When Li6ZnO4 (P42/nmc) (+1% biaxial strain in the (001) plane) is calculated with rigid-ion Morse (force field), the strain energy per atom is 0.740 meV atom⁻¹ and the mean biaxial stress (tension positive) is 1.361 GPa. We ran GFN1-xTB (tight binding) on ordered AlP₀.₂₅As₀.₇₅ (Amm2, #38) (shear strain of +1.8% between the [001] and [010] directions) and found that its strain energy per atom is 0.899 meV atom⁻¹ and its shearing stress is 0.741 GPa. When AuScO₂ (P6₃/mmc, #194) (-1.5% (0001) biaxial strain) is calculated with PET-OMat-S (machine-learned potential), the strain energy per atom is 3.844 meV atom⁻¹ and the mean biaxial stress (tension positive) is -3.039 GPa. We ran DFT (PBEsol) on ordered SnGe₀.₅Si₁.₅N₄ (Pm, #6) (-3% equibiaxial strain in (001), other strain components zero) and found that its strain energy per atom is 30.02 meV atom⁻¹ and its mean biaxial stress (tension positive) is -13.13 GPa. When a nanosheet of tin(II) oxide (ε_xx = +1%, other strain components zero, x ∥ shortest lattice vector) is calculated with DFT (PBEsol), the strain energy per atom is 0.227 meV atom⁻¹ and the 2D uniaxial stress σ (positive in tension) is 0.333 N/m. We ran DFT (PBE) on LaInO3 (R-3c) (+1% uniaxial strain along [0001]) and found that its strain energy per atom is 0.676 meV atom⁻¹ and its stress along the uniaxial loading direction (positive for tension) is 1.453 GPa. We ran DFT (LDA) on Mo2SSe2Te (P3m1) (-0.8% biaxial strain in the (0001) plane) and found that its strain energy per atom is 2.105 meV atom⁻¹ and its mean biaxial stress (tension positive) is -1.915 GPa. We ran PET-OMat-S (machine-learned potential) on Ru₂CoNiSi₈ (Cm, #8) (uniaxial strain ∥ [010]: +2%, transverse dimensions constant) and found that its strain energy per atom is 4.052 meV atom⁻¹ and its stress along the uniaxial loading direction (positive for tension) is 4.627 GPa.